Calculated properties

formula, system, functional, remark, result
clean (100) surface of copper, "surface Cu atom (bonded to 8 Cu, and to Si of the adsorbate; level with the adsorbate-free surface's top heavy atom) beside reacted trisilylamine (split into H8NSi3 (on Cu) and H (on Cu)), θ = 0.99 nm⁻²", r2SCAN ΔSCF on r2SCAN+rVV10 geometries, "its lab check passed, but had no case like this; other products may be lower", "Cu 2p3/2 core-level binding energy (CLBE, Fermi-level reference, aligned to one measured peak) 932.73 eV; Cu 2p3/2 core-level shift with respect to the substrate line -0.07 eV; initial-state contribution to the Cu 2p3/2 core-level shift relative to the substrate peak -0.26 eV; Cu 2p3/2 XPS shift due to final-state effects, measured from the substrate's own peak 0.19 eV"
Nb cluster with 6 atoms on Mo(110), "best structure from the search, no reaction with the substrate", r2SCAN+rVV10, this method missed its lab check, "energy gain per atom on clustering of isolated adatoms (positive if clustering is favorable) 0.59 eV; E_detach (one atom to an isolated adatom) 0.96 eV; formation energy per metal atom (reference: bulk metal) 0.16 eV; average binding energy per atom of the supported cluster, free-atom reference (positive = bound) 6.60 eV; ΔE of fission into supported clusters of size 4 and 2 0.86 eV; ΔE of fission into supported clusters of size 3 and 3 1.04 eV"
α-cristobalite SiO2(101) with 4.9 single silanols per nm², "band of the C-C stretch of CH bonded to two C and Hf (the higher in wavenumber of 2 such; 2 modes per cell) at the reacting site after the step O-Hf(C5H5)(NMe2)(OH)* + H2O → O-Hf(C5H5)(OH)2* + HNMe2 (earlier: HfCp(NMe2)3 binds at O-H and loses NMe2 as HNMe2, then H2O replaces the grafted group's NMe2 with OH, releasing HNMe2), 1.6 nm² cell", rev-vdW-DF2, not checked against measurements; the product may have lower forms, "infrared intensity I⊥ (per cell, field perpendicular to the surface plane) 0.0 km/mol"
"gallium zinc oxide (amorphous, 5 Ga per 1 Zn)", "Ga atom (bonded to 4 O; 3.28 Å from the defect) at an O vacancy (charge 0; the missing O was bonded to 2 Ga and 1 Zn; nearest metals Ga at 1.2 Å, Ga at 1.6 Å, Zn at 2.5 Å, Ga at 3.1 Å and Ga at 3.3 Å)", HSE06 on r2SCAN geometries, such values missed their lab check; a learned potential made the glass, C_Q(⁷¹Ga) 17.6 MHz
"indium gallium oxide (amorphous, 1 In per 5 Ga)", "In atom (bonded to 4 O and 1 H; to 4 O without the defect; 2.02 Å from the defect) at interstitial H (charge -1; as H on metal; nearest metals Ga at 1.6 Å, In at 2.0 Å, In at 3.3 Å, Ga at 3.4 Å and Ga at 3.5 Å)", LAK on r2SCAN geometries, "such values missed their lab check, which had only other elements; a learned potential made the glass; usually not the lowest form at this charge", C_Q (e²qQ/h) of ¹¹⁵In -281 MHz
"indium zinc oxide (amorphous, 1 In per 1 Zn)", "O atom (neighbours In at 2.04 Å (which has 5 O), In at 2.12 Å (5 O), In at 2.27 Å (6 O); 3.03 Å from the defect) at an O vacancy (charge +2; the missing O was bonded to 4 In; nearest metals In at 2.6 Å, In at 2.7 Å, In at 2.7 Å, In at 2.8 Å and Zn at 3.4 Å)", r2SCAN with half a core hole, such values missed their lab check; a learned potential made the glass; includes a lasting rearrangement of the glass, defect-induced shift of the same atom's O K-edge onset 0.10 eV; O K-edge XAS centroid shift vs. the same atom in the defect-free structure -0.07 eV
"Ge(111), with one H on each top Ge atom", "etch step (*Ge)GeCl3 → *GeCl + GeCl2(g) (GeCl2 leaving; once the site has reacted with 2 HCl), 1.25 nm² cell", transition-state theory on RPBE//r2SCAN+rVV10, r2SCAN+rVV10 missed its lab check on barriers, log₁₀[k(25 °C)/s⁻¹] for the barrier-crossing step 4.6; log₁₀[k(250 °C)/s⁻¹] for the barrier-crossing step 8.4; log₁₀[k(600 °C)/s⁻¹] for the barrier-crossing step 10.5
amorphous InGaZnO_x (In/Ga/Zn molar ratio 3/1/1), "O atom (bonded to 3 In and 1 Zn; 3.40 Å from the defect) at an O vacancy with one H 4.0 Å away (charge -1; as H on metal; the missing O was bonded to 2 In and 2 Zn; the metals nearest to the vacant site are Ga at 1.6 Å, In at 1.6 Å, Zn at 2.1 Å, Ga at 3.2 Å and Zn at 3.4 Å)", LAK on r2SCAN geometries, "such values missed their lab check; a learned potential made the glass; it may ionize in a larger cell; metals trap two of the electrons, and in HSE06 such forms are almost never as stable as charge +1", C_Q(¹⁷O) -1.67 MHz
the gas-phase dissociation MnCp(CO)2(N2) → MnCp(CO)(N2) + CO, -, r2SCAN-D4//ωB97X-D3(BJ), not checked against measurements; the double hybrid and the other functionals disagree; a ground state's spin is unsure, energy required to break the bond at T = 0 K 2.17 eV
"amorphous Si₂N₂O surface with 1.7 NH₂/nm², 3.4 OH/nm² and 3.4 NH/nm²", "etch step (*N)(*O)2Si(OH) + H2O(g) + H2O(g) → (*N)(*O)Si(OH)2 + *OH + H2O(g) (H2O breaking the Si-O back bond, with a second H2O as the proton's relay), four-coordinate Si site, Si-O = 1.62/1.63/1.63 Å and Si-N = 1.71 Å in the initial state, 1.63 Å bond dissociates, 1.18 nm² periodic cell", transition-state theory on HSE06-D3(BJ)//r2SCAN+rVV10, "r2SCAN+rVV10 missed its lab check on barriers; its edge-sharing tetrahedra may be unusually reactive; one patch of a glass that a learned potential made; one site of one small amorphous model; the products lie above the transition state; the surface is metastable, as it has a lower form", common logarithm of the rate coefficient in s⁻¹ for crossing the barrier from the adsorbed state at 25 °C -8.7; common logarithm of the rate coefficient in s⁻¹ for crossing the barrier from the adsorbed state at 250 °C -0.3; common logarithm of the rate coefficient in s⁻¹ for crossing the barrier from the adsorbed state at 600 °C 4.2
bare (001) surface of C54-TiSi₂, "C atom (in C6O5W; bonded to O and W; C-O 1.15 Å, C-W 2.00 Å; one of 2 alike) of reacted W(CO)6 (split into C6O5W (on Si and Ti) and O (on Si and Ti)), θ = 0.64 nm⁻²", r2SCAN ΔSCF on r2SCAN+rVV10 geometries, "its lab check passed, but had no case like this; the thin slab distorts; the surface is metastable, as it has a lower form; other products may be lower; a charge-transfer final state, so the main line may lie higher", "C 1s core-level binding energy (CLBE, Fermi-level reference, aligned to one measured peak) 286.21 eV"
SiI3N(C(CH3)(NCH3))(CH3) adsorbed on Co/Si-terminated CoSi2(110), -, detailed balance with unit sticking on rev-vdW-DF2, "this method missed its lab check on binding energies; a lower, chelated state may have been missed; some starts fell apart, so it may be short-lived", log10 k_des (s⁻¹) at 200 °C 10.9; log10 k_des (s⁻¹) at 300 °C 12.7; log10 k_des (s⁻¹) at 400 °C 13.9